Simulation summary

zirconium(IV) sulfide (ZrS2) (P63mc) (at the lattice parameters of ZrSe2) was studied in HSEsol, where its computed Eg equals 2.06 eV. As measured, unstrained ZrS2 (P-3m1) has a band gap of 1.82 eV. D03 Fe3Ga (Fm-3m) was studied in GGA-PBEsol, where its computed Eg equals 0.00 eV. HfRuBr6 (P-31m) was studied in B1WC, where its computed Eg equals 2.83 eV. Within LDA, C13H10N4O5 (C2) (under 2 GPa pressure) is found to have a computed Eg of 1.65 eV. Within HSE, ordered In0.5Al0.5Se (R-3m) is found to have a computed Eg of 0.00 eV. Within HSE06+D3, C6H7N3OS (P21/c) is found to have a computed Eg of 3.45 eV. Within HISS, GdSc2ZnN (P4/mmm) is found to have a computed Eg of 0.00 eV. wurtzite beryllium selenide was studied in HSE, where its computed Eg equals 4.12 eV. In experiments on BeSe (adamantine, F-43m), the band gap is 4.3 eV (300 K).